Simulation summary

According to HSE06, Mg2NbN3 (space group C2/c) has a calculated E_g of 2.31 eV.